Calculated properties

formula; space group; method; remark; formation energy [eV/atom]
WMoRu₅Rh; No. 38; DFT-HSE06; doubtful: it includes the strain energy of another functional's geometry; -0.15